Simulation summary

tetragonal Zr2NiCu3Si4 [P-4m2] by HSE06 => mean density of states in a window of roughly ±0.4 eV centred on EF 0.196 states/eV per atom
Pd13Sn2 [P-1], (010) surface, 11.9 Å film by r²SCAN => WF 4.7 eV
Co2Pt3Ni4 [C2/m], (001) surface, 11.1 Å film by HSE06 (remark: doubtful: the run may have ended in a false, metastable or unconverged electronic or spin state) => maximum local spin moment 2.408 Bohr magnetons
ScAu4Zn3 [P4/mmm], neutral Zn vacancy (site 3 of 3), 32-atom cell by HSE06 => mean density of states in a window of roughly ±0.4 eV centred on EF 0.310 states/eV per atom
hexagonal Ta3InB2 [P6_3/mmc], neutral Ta vacancy defect (VTa) (6-fold site), 36-atom host supercell, chemical potentials taken from the elemental phases by PET-OMat-S (machine-learned potential) => ΔEf 7.5 eV
monoclinic Y6CSe5(0 1 0) surface [C2/m], 17.8-Å-thick slab by HSE06 => mean density of states in a window of roughly ±0.2 eV centred on EF 0.473 states/eV per atom
triclinic Zr2I2BrCl [P1] by vdW-DF3-opt1 => ΔEf -1.5 eV/atom
CsRb2Au3Sb2 [R-3m] by r²SCAN+D3(BJ) (remark: doubtful: it includes the strain energy of another functional's geometry) => ΔEf -0.5 eV/atom
MgCrO4 [C2/m], neutral O interstitial, 24-atom cell by PBEsol+U => calculated largest energy gap near the Fermi level 1.648 eV, calculated ε(lowest unoccupied) − ε(highest occupied) 1.648 eV
tetragonal Pd5SnP [P4/mmm], Sn-site Sb (SbSn), 1-in-4 replacement by HSE06 => substitution energy E_sub 0.6 eV
trigonal BaSr3Si8 [P-3m1] by PBEsol => Debye temperature derived from elastic moduli 370.7 K, frequency of the highest optical mode at Γ in the computed cell 416.3 cm⁻¹
AgBrCl, neutral Cl vacancy defect (VCl) in a sheet, calculated in a cell of 36 atoms by HSE06 (remark: doubtful: the run may have ended in a false, metastable or unconverged electronic or spin state) => mean density of states in a window of roughly ±0.4 eV centred on EF 0.649 states/eV per atom